Computed values

[RPBE//rev-vdW-DF2] adsorbed C2H2 on Al/Sc-terminated Al3Sc(111) (remark: the same calculation in rev-vdW-DF2 missed its lab check on binding energies): G_ads (harmonic), 10 Pa, 200 °C = -0.48 eV, G_ads (harmonic), 10 Pa, 300 °C = -0.22 eV, G_ads (harmonic), 10 Pa, 400 °C = 0.03 eV
[rev-vdW-DF2] HCl adsorbed on Ru(0001) (remark: this method missed its lab check on binding energies; some starts fell apart, so it may be short-lived): G_ads (harmonic), 10 Pa, 200 °C = 0.60 eV, G_ads (harmonic), 10 Pa, 300 °C = 0.80 eV, G_ads (harmonic), 10 Pa, 400 °C = 0.99 eV
[RPBE//rev-vdW-DF2] AlH2(N(CH3)2) adsorbed on Mo(110) (remark: the same calculation in rev-vdW-DF2 missed its lab check on binding energies): G_ads (harmonic), 10 Pa, 200 °C = -0.61 eV, G_ads (harmonic), 10 Pa, 300 °C = -0.33 eV, G_ads (harmonic), 10 Pa, 400 °C = -0.05 eV
[RPBE//rev-vdW-DF2] NHNH adsorbed on Hf/N-terminated HfN(100) (remark: the same calculation in rev-vdW-DF2 missed its lab check on binding energies; the program warned about an electronic state): G_ads (harmonic), 10 Pa, 200 °C = -1.16 eV, G_ads (harmonic), 10 Pa, 300 °C = -0.91 eV, G_ads (harmonic), 10 Pa, 400 °C = -0.66 eV
[rev-vdW-DF2] POF3 adsorbed on the Rh (111) facet (remark: this method missed its lab check on binding energies; some starts fell apart, so it may be short-lived): G_ads (harmonic), 10 Pa, 200 °C = 0.76 eV, G_ads (harmonic), 10 Pa, 300 °C = 1.01 eV, G_ads (harmonic), 10 Pa, 400 °C = 1.26 eV
[rev-vdW-DF2] C2H6 adsorbed on Si-terminated Mo5Si3(110) (remark: this method missed its lab check on binding energies): G_ads (harmonic), 10 Pa, 200 °C = 0.69 eV, G_ads (harmonic), 10 Pa, 300 °C = 0.87 eV, G_ads (harmonic), 10 Pa, 400 °C = 1.05 eV
[RPBE//rev-vdW-DF2] I(ads) on Ir(111) (remark: the same calculation in rev-vdW-DF2 missed its lab check on binding energies): G_ads (harmonic), 10 Pa, 200 °C = -1.35 eV, G_ads (harmonic), 10 Pa, 300 °C = -1.15 eV, G_ads (harmonic), 10 Pa, 400 °C = -0.94 eV
[rev-vdW-DF2] SiI4 adsorbed on Mo/Si-terminated tetragonal MoSi2(110) (remark: this method missed its lab check on binding energies): G_ads (harmonic), 10 Pa, 200 °C = -1.89 eV, G_ads (harmonic), 10 Pa, 300 °C = -1.62 eV, G_ads (harmonic), 10 Pa, 400 °C = -1.36 eV
[optB88-vdW//rev-vdW-DF2] HBr adsorbed on the W (110) facet (remark: the same calculation in rev-vdW-DF2 missed its lab check on binding energies): G_ads (harmonic), 10 Pa, 200 °C = 0.57 eV, G_ads (harmonic), 10 Pa, 300 °C = 0.78 eV, G_ads (harmonic), 10 Pa, 400 °C = 0.98 eV
[rev-vdW-DF2] SiH3I adsorbed on the Cu (111) facet (remark: this method missed its lab check on binding energies): G_ads (harmonic), 10 Pa, 200 °C = 0.53 eV, G_ads (harmonic), 10 Pa, 300 °C = 0.79 eV, G_ads (harmonic), 10 Pa, 400 °C = 1.03 eV
[rev-vdW-DF2] cyclo[C(CHCH3)CHCHCHCH] adsorbed on Al/Ni-terminated NiAl(110) (remark: this method missed its lab check on binding energies): G_ads (harmonic), 10 Pa, 200 °C = 0.06 eV, G_ads (harmonic), 10 Pa, 300 °C = 0.36 eV, G_ads (harmonic), 10 Pa, 400 °C = 0.65 eV
[r²SCAN+rVV10//rev-vdW-DF2] CH4 adsorbed on Al/Ir-terminated IrAl(110) (remark: the same calculation in rev-vdW-DF2 missed its lab check on binding energies): G_ads (harmonic), 10 Pa, 200 °C = 0.67 eV, G_ads (harmonic), 10 Pa, 300 °C = 0.82 eV, G_ads (harmonic), 10 Pa, 400 °C = 0.97 eV
[r²SCAN+rVV10//rev-vdW-DF2] SiHF3* on Si-terminated NiSi2(111) (remark: the same calculation in rev-vdW-DF2 missed its lab check on binding energies): G_ads (harmonic), 10 Pa, 200 °C = 0.87 eV, G_ads (harmonic), 10 Pa, 300 °C = 1.08 eV, G_ads (harmonic), 10 Pa, 400 °C = 1.29 eV
[RPBE//rev-vdW-DF2] SiI2(ads) on the mixed Si–Ti termination of C54-TiSi2(131) (unit cell edges a < b < c) (remark: the same calculation in rev-vdW-DF2 missed its lab check on binding energies; some starts fell apart, so it may be short-lived): G_ads (harmonic), 10 Pa, 200 °C = -0.79 eV, G_ads (harmonic), 10 Pa, 300 °C = -0.52 eV, G_ads (harmonic), 10 Pa, 400 °C = -0.25 eV
[optB88-vdW//rev-vdW-DF2] AlH2(CH3O)* on Al-terminated Al3Ta(110) (remark: the same calculation in rev-vdW-DF2 missed its lab check on binding energies): G_ads (harmonic), 10 Pa, 200 °C = -1.11 eV, G_ads (harmonic), 10 Pa, 300 °C = -0.83 eV, G_ads (harmonic), 10 Pa, 400 °C = -0.56 eV
[r²SCAN+rVV10//rev-vdW-DF2] SiI3N(C(CH3)(NCH3))(CH3) adsorbed on Ru/Si-terminated CsCl-type RuSi(110) (remark: the same calculation in rev-vdW-DF2 missed its lab check on binding energies; a lower, chelated state may have been missed): G_ads (harmonic), 10 Pa, 200 °C = 0.32 eV, G_ads (harmonic), 10 Pa, 300 °C = 0.65 eV, G_ads (harmonic), 10 Pa, 400 °C = 0.99 eV
[optB88-vdW//rev-vdW-DF2] SiCl2* on Si-terminated CoSi2(111) (remark: the same calculation in rev-vdW-DF2 missed its lab check on binding energies): G_ads (harmonic), 10 Pa, 200 °C = -0.87 eV, G_ads (harmonic), 10 Pa, 300 °C = -0.61 eV, G_ads (harmonic), 10 Pa, 400 °C = -0.36 eV
[rev-vdW-DF2] NO adsorbed on Ni/Si-terminated NiSi(111) (remark: this method missed its lab check on binding energies): G_ads (harmonic), 10 Pa, 200 °C = -1.53 eV, G_ads (harmonic), 10 Pa, 300 °C = -1.27 eV, G_ads (harmonic), 10 Pa, 400 °C = -1.01 eV
[rev-vdW-DF2] MoCl4 adsorbed on the Mo/N-terminated (001) surface of β-Mo2N (remark: this method missed its lab check on binding energies): G_ads (harmonic), 10 Pa, 200 °C = -4.37 eV, G_ads (harmonic), 10 Pa, 300 °C = -4.07 eV, G_ads (harmonic), 10 Pa, 400 °C = -3.78 eV
[optB88-vdW//rev-vdW-DF2] AlCl/θ-CuAl2(001) (Al-terminated) (remark: the same calculation in rev-vdW-DF2 missed its lab check on binding energies): G_ads (harmonic), 10 Pa, 200 °C = -0.45 eV, G_ads (harmonic), 10 Pa, 300 °C = -0.21 eV, G_ads (harmonic), 10 Pa, 400 °C = 0.02 eV
[RPBE//rev-vdW-DF2] AlCpI2 adsorbed on Al-terminated γ-TiAl(110) (remark: the same calculation in rev-vdW-DF2 missed its lab check on binding energies; some starts fell apart, so it may be short-lived): G_ads (harmonic), 10 Pa, 200 °C = 0.78 eV, G_ads (harmonic), 10 Pa, 300 °C = 1.05 eV, G_ads (harmonic), 10 Pa, 400 °C = 1.32 eV
[RPBE//rev-vdW-DF2] SiH2Cl2* on Si-terminated Mo3Si(110) (remark: the same calculation in rev-vdW-DF2 missed its lab check on binding energies; some starts fell apart, so it may be short-lived): G_ads (harmonic), 10 Pa, 200 °C = 0.50 eV, G_ads (harmonic), 10 Pa, 300 °C = 0.77 eV, G_ads (harmonic), 10 Pa, 400 °C = 1.03 eV
[r²SCAN+rVV10//rev-vdW-DF2] Al(Me-amd)Cl2 adsorbed on Al/Rh-terminated RhAl(110), Me-amd: N,N'-dimethylacetamidinate (remark: the same calculation in rev-vdW-DF2 missed its lab check on binding energies): G_ads (harmonic), 10 Pa, 200 °C = -0.42 eV, G_ads (harmonic), 10 Pa, 300 °C = -0.09 eV, G_ads (harmonic), 10 Pa, 400 °C = 0.25 eV
[optB88-vdW//rev-vdW-DF2] Al(CH3CH(CH3)O)(N(CH3)2)2 adsorbed on Al-terminated Al3Ti(110) (remark: the same calculation in rev-vdW-DF2 missed its lab check on binding energies): G_ads (harmonic), 10 Pa, 200 °C = -1.32 eV, G_ads (harmonic), 10 Pa, 300 °C = -0.96 eV, G_ads (harmonic), 10 Pa, 400 °C = -0.61 eV